Simulation summary

| Crystal | Symmetry | Theory | Result |
|---|---|---|---|
| Sr2Pd2In3 | C2/m, No. 12 | r2SCAN | quadrupole coupling size (Pd) 127 MHz; highest NQR line (Pd) 37.5 MHz |
| Ba2Sc2Sn2O | I4/mmm, No. 139 | r2SCAN | quadrupole coupling size (O) 0.970 MHz; highest NQR line (O) 0.291 MHz |
| Ti4BBi2 | I4/m, No. 87 | r2SCAN | quadrupole coupling size (Bi) 194 MHz; highest NQR line (Bi) 31.6 MHz |
| Zr4Rh7Ga6 | Im-3m, No. 229 | r2SCAN | quadrupole coupling size (Ga) 1.01 MHz; highest NQR line (Ga) 0.507 MHz |
| La2NiCu3As4 | P-4m2 | r2SCAN | quadrupole coupling size (Ni) 2.59 MHz; highest NQR line (Ni) 1.30 MHz |
| LaAsO3 | P21/c | r2SCAN | quadrupole coupling size (As) 199 MHz; highest NQR line (As) 100 MHz |
| Y3Pd2In | P4/mmm, No. 123 | r2SCAN | quadrupole coupling size (In) 180 MHz; highest NQR line (In) 29.9 MHz |
| ScNb2Pd9 | I4/mmm, No. 139 | r2SCAN | quadrupole coupling size (Nb) 33.5 MHz; highest NQR line (Nb) 5.58 MHz |
| LiGaSi2O6 | P21/c | r2SCAN | quadrupole coupling size (Ga) 5.10 MHz; highest NQR line (Ga) 2.71 MHz |
| Sc2PdCuIn4 | Amm2, No. 38 | r2SCAN | quadrupole coupling size (Cu) 11.0 MHz; highest NQR line (Cu) 5.57 MHz |
| Pb2ScAlSe5 | Cmc21, No. 36 | r²SCAN+rVV10 | quadrupole coupling size (Al) 4.19 MHz; highest NQR line (Al) 1.23 MHz |
| Ba2ScMoO6 | I4/mmm, No. 139 | r²SCAN+U | quadrupole coupling size (Sc) 10.8 MHz; highest NQR line (Sc) 2.31 MHz; field gradient Vzz (Mo) 5.57 ×10²¹ V/m²; field gradient's asymmetry (Mo) 0.00; quadrupole coupling size (Mo) 2.96 MHz; highest NQR line (Mo) 0.889 MHz |